DFT results

CdCu2SiTe3S [Cm, monoclinic], temperature: 300, mass of: Te, mass: 79.0; Boltzmann equation in r²SCAN, with Te's mass set to 79; relative coherence contribution to the lattice thermal conductivity at room temperature (BTE, r2SCAN, one element's mass changed) 2.31 %; r2SCAN BTE 4ph share of heat-carrying phonon scattering at room temperature with mass substitution on one element 12.7 %; phonon mean free path at 50% cumulative lattice thermal conductivity at room temperature (BTE, r2SCAN, one element's mass changed) 186.8 nm; κL along a at room temperature (BTE, r2SCAN, one element's mass modified) 3.98 W/(m·K); κL along b at room temperature (r2SCAN, phonon BTE, modified mass for one element) 3.62 W/(m·K); lattice thermal conductivity along the c axis at room temperature (BTE, r2SCAN, one element's mass modified) 3.61 W/(m·K)
Ga2Cu2Ca [I4/mmm, tetragonal]; r2SCAN meta-GGA; ⟨ε2^inter⟩ (λ = 800–2500 nm) 25.0; spectrally averaged (700–1350 nm) volume-normalised absorption of a small nanosphere in water 4.3 μm² per μm³; spectrally averaged (400–700 nm) volume-normalised absorption of a small nanosphere in water 31.3 μm² per μm³
Al3MnHf2 [R-3m, rhombohedral]; r2SCAN meta-GGA; highest magnetic moment on any atom 3.25 Bohr magnetons; saturation magnetization 0.00 T; abs((N_↑ − N_↓)/(N_↑ + N_↓)) at EF 0.00 %; lowest energy among non-FM spin configurations, referenced to FM -8 meV per magnetic atom
Na2InTiP3O12 [Cc, monoclinic]; r2SCAN meta-GGA; K0 101 GPa
AgZnInSe3 [C2221]; r²SCAN+rVV10; highest hole effective mass in any crystal direction 0.86 m₀; splitting between the top two valence bands at the VBM 0.10 eV; smallest energy separation to the next band among states near the valence band maximum 0.01 eV; splitting between the spin-up and spin-down valence band maxima 0.00 eV
FeLi4SbTe2O12 [P1, triclinic]; r2SCAN meta-GGA; theoretical energy band gap 2.02 eV
CuCaAs [Pnma, orthorhombic]; r2SCAN meta-GGA; formation enthalpy -0.86 eV per atom
GaZnAgS3 [I-42d, tetragonal]; TASK; theoretical energy difference ΔEg between the smallest direct and fundamental band gaps in TASK 0.00 eV
cobalt phosphoselenide [Pbca, orthorhombic]; AMSET without the carriers' screening of phonons (r²SCAN's bands fitted to HSE06's, with spin-orbit coupling); p-type Seebeck coefficient S (10¹⁹ cm⁻³, 600 K, AMSET) 394 μV/K; polar optical phonon scattering rate of holes in the pure crystal at 600 K 21.4 per ps; polar optical phonon (POP) fraction of intrinsic hole scattering at 600 K 73 %; AMSET-predicted p-type electrical conductivity at a carrier density of 10¹⁹ cm⁻³ and T = 600 K 127 S/cm
Ta3Li2N5 [C2/m, monoclinic]; r2SCAN meta-GGA; net magnetic moment μ 0.00 μB/atom
ZnNi4La2Ge3 [P4mm, tetragonal]; r2SCAN meta-GGA; theoretical energy band gap 0.00 eV
Zr2Sc6O [P-3m1, trigonal], (10-11) facet; r2SCAN meta-GGA; surface energy 1.44 J m-2
GaTa3Si [Cmmm, orthorhombic]; Ziman's formula (on r²SCAN's electron-phonon coupling, with PBEsol's spin-orbit correction); (1/ρ)(dρ/dT) of the phonon-limited resistivity at room temperature in r2SCAN with any SOC correction 0.365 % per K
SnGa2Te [I-42d, tetragonal]; HSE06 hybrid DFT; theoretical minimum direct band gap 0.57 eV; bandgap calculated with spin–orbit coupling (SOC) 0.37 eV; density 5.33 g cm⁻³; energy relative to the most stable decomposition products 33 meV per atom
Zr4Os [I4/m]; Ziman's formula (on r²SCAN's electron-phonon coupling, with PBEsol's spin-orbit correction); (1/ρ)(dρ/dT) of the phonon-limited resistivity at room temperature in r2SCAN with any SOC correction 0.355 % per K
FeCoSi [Pnma]; G₀W₀@PBEsol; electron lifetime at 2 eV (G0W0 on PBEsol) 2.7 fs; electron IMFP at 2 eV from PBEsol-based G0W0 1.2 nm; electron IMFP at 5 eV from PBEsol-based G0W0 0.9 nm; τh at 2 eV (G₀W₀, PBEsol starting point) 2.3 fs; hot-hole inelastic scattering length at 2 eV by G0W0 starting from PBEsol 0.3 nm; majority/minority spin ratio of the hot-electron mean free path at 2 eV from one-shot GW on top of PBEsol 4.5
SbAsSe3 [Pnma, orthorhombic]; r²SCAN, on the structure from r²SCANh, of the electrons alone, at long wavelengths; r2SCAN refractive index 3.836; birefringence Δn (r2SCAN) 1.228
MgAl2SiN4 [I-42m]; r2SCAN meta-GGA; formation enthalpy -1.47 eV per atom
Tl6TeS2 [P31m], (2-1-12) surface; r²SCAN+rVV10; surface energy 0.32 J m-2
SrLa2Ga6 [P6/mmm]; r2SCAN meta-GGA; r2SCAN square-wire resistivity ρ (w = 8 nm, T = 300 K) 107.2 uOhm cm
Al2NiSc [Cmcm, orthorhombic]; DFT (PBEsol); formation enthalpy -0.67 eV per atom
MgCu2SiO5 [C2/m, monoclinic], temperature: 300, mass of: Mg, mass: 58.7; Boltzmann equation in r²SCAN+U, with Mg's mass set to 58.7; average phonon linewidth-to-frequency ratio at room temperature from the r2SCAN+U Boltzmann transport equation with the mass of one element modified 2.50 %; interband tunnelling share of the lattice thermal conductivity at room temperature (Boltzmann equation, r²SCAN+U, modified mass for one element) 6.35 %; relative contribution of four-phonon processes to the scattering of heat-carrying modes at room temperature, from the r²SCAN+U Boltzmann transport equation with the atomic mass of one element modified 9.5 %; Λ50 at room temperature (phonon BTE, r2SCAN+U, mass of one element changed) 71.4 nm
NiHf2As [P21/m, monoclinic], (100) facet, no spin; r²SCAN+rVV10; surface energy 2.11 J m-2
GaMg2AgSe4 [I-42m, tetragonal]; strained cells' levels (r²SCAN, without spin-orbit coupling); deformation potential constant E1 for electrons 4.0 eV
pentatitanium trisilicide [P63/mcm, hexagonal], (11-22) facet; r2SCAN meta-GGA; vacuum work function 3.91 eV [measured: Ti5Si3 (P63/mcm): work function = 3.71 eV]
BiSb [R3m]; r²SCAN+rVV10; net magnetic moment μ 0.00 μB/atom
scrutinyite (lead dioxide); r2SCAN meta-GGA; net magnetic moment μ 0.00 μB/atom
In6Si2O7 [P-3, trigonal]; HSE06 hybrid DFT; theoretical minimum direct band gap 0.99 eV
In7AlSb8 [F-43m]; r2SCAN meta-GGA; electron-phonon coupling strength calculated with r2SCAN at a hole concentration of 0.1 per atom 0.32; r2SCAN ωln for hole doping of 0.1 per atom 8.8 meV; anisotropic Tc at a doping of 0.1 holes per atom (r2SCAN) 0.0 K; superconducting Tc at 0.1 holes/atom (r2SCAN) 0.0 K
RbZn(SO4)Cl [P21/c]; Boltzmann equation in r²SCAN; average phonon broadening relative to mode frequency at room temperature from the BTE with the r2SCAN functional 27.36 %
Al5Sr5Si [P-6m2, hexagonal]; r2SCAN meta-GGA; ρ(300 K) for 8 nm × 8 nm wire (r2SCAN, SOC-corrected where applicable) 94.7 uOhm cm; Drude relaxation time at room temperature 11.8 fs; electrical resistivity due to phonon scattering at 77 K in the Ziman approximation, using r2SCAN with any correction for spin-orbit interaction 10.38 uOhm cm; unscreened plasma frequency ωp from the r²SCAN functional 2.47 eV; (1/ρ)(dρ/dT) of the phonon-limited resistivity at room temperature in r2SCAN with any SOC correction 0.366 % per K; resistivity along the most resistive direction divided by that along the least resistive (r²SCAN, any spin-orbit correction included) 1.24
YPtF7 [P21/c]; r²SCAN0; volume 13.8 A^3/atom